transition-state theory on ωB97M-V//r2SCAN+rVV10 run on amorphous Al2O3 film surface with an areal OH density of 7.2/nm², Mo(CO)6 adsorbed on a full inhibitor layer of pyridine (bound by pyridine → pyridine*; 0.9 per nm²), 10 Pa gas pressure, 1.11 nm² cell (remark: not checked against measurements; one patch of a glass that a learned potential made; the slab has a lower form; with estimated vibrations) finished: log10 θ_mol,eq (fractional, non-reactive) at 250 °C = -4.3
optB88-vdW//rev-vdW-DF2 run on C2H6 adsorption on Ru/Si-terminated CsCl-type RuSi(110) (remark: the same calculation in rev-vdW-DF2 missed its lab check) finished: chemisorption or physisorption energy (negative if bound) = -0.30 eV, E_f (vs. CH4(g), H2(g)) = 0.42 eV
r2SCAN run on amorphous 3:1:1 indium-gallium-zinc oxide, O atom (bonded to 2 In and 1 Ga at 1.81 to 2.14 Å), melt-quench model no. 3, without defects (remark: such values missed their lab check; a learned potential made the glass) finished: ¹⁷O QCC (C_Q) = 5.02 MHz, EFG asymmetry parameter η = 0.55
HSE06 ΔSCF on r2SCAN+rVV10 geometries run on amorphous SiO2 with 4.1 OH per nm², N atom (bonded to 2 C and Zr; one of 3 alike) of intact adsorbed Zr(NMe2)4, coverage 0.69 per nm² (remark: not checked against measurements; one small patch, and a learned potential made the glass; the surface is metastable, as it has a lower form; at best metastable, as a reacted form is lower) finished: N 1s XPS chemical shift referenced to nitrogen bonded to 2 C and Zr in gaseous tetrakis(dimethylamido)zirconium(IV) = -0.06 eV